* Br-passivated 2×1 Si(100) surface with each dimer atom capped by a single Br, one impact of a neutral 25 eV He atom, at normal incidence onto a 0 K slab, aimed 0.1 Å from the highest Si, flight line 0.77 Å from Br (2.1 Å above the top) and 0.10 Å from Si (at the top), depth below the top host atom, heights above it negative: r²SCAN molecular dynamics (remark: one trajectory, not a mean) kinetic energy of the target slab 11.2 fs into the simulation 1.37 eV, kinetic energy of the target slab 13.3 fs into the simulation 1.50 eV, kinetic energy of the target slab 35.7 fs into the simulation 4.49 eV, kinetic energy of the target slab 57.4 fs into the simulation 3.64 eV, kinetic energy of the target slab 82.3 fs into the simulation 3.70 eV, kinetic energy of the target slab 103.3 fs into the simulation 3.45 eV
* reconstructed variant of F-bearing amorphous SiO2, one impact of a neutral 5 eV O atom, incident along the surface normal, aim point 0.1 Å from the topmost Si, trajectory 0.89 Å from F (0.8 Å above the top) and 0.10 Å from Si (0.4 Å below the top), T = 0 K, depth measured down from the topmost host atom (negative above): r²SCAN molecular dynamics (remark: the total energy wasn't well conserved; one trajectory, not a mean; a learned potential made the glass) kinetic energy of the target slab 1.2 fs into the simulation 0.00 eV, kinetic energy of the target slab 9.3 fs into the simulation 0.00 eV, kinetic energy of the target slab 17.7 fs into the simulation 0.08 eV, kinetic energy of the target slab 21.9 fs into the simulation 0.52 eV, kinetic energy of the target slab 30.7 fs into the simulation 1.48 eV, kinetic energy of the target slab 45 fs into the simulation 1.77 eV